At the r²SCAN level, Pd3SeSTe4 (space group Cm) shows a near-Fermi-level density of states (DOS, window half-width ≈ 0.4 eV) of 0.443 states/eV per atom. At the rev-vdW-DF2 level, neutral La on the Pt site (La_Pt) (site 4 of 4) in Pt8La3Ca (space group R3m) (48-atom cell) shows a near-Fermi-level density of states (DOS, window half-width ≈ 0.4 eV) of 0.508 states/eV per atom. At the PET-OMAD-S (machine-learned potential) level, HgAg2GeTe3S (space group P1) shows a transverse acoustic velocity vT in polycrystalline form of 1.319 km/s and a Debye temperature from elastic constants of 144.2 K. At the PBEsol+DMFT level, Si at the C position (Si_C) (next to 6 Cr) in GaCrTaC (space group P-3m1) (1 in 8) (remark: doubtful: the result may owe much to the strain of another method's geometry) shows a largest paramagnetic-state d-shell local moment at long times of 0.953 μB and a maximum instantaneous local moment of a d shell of 2.236 μB.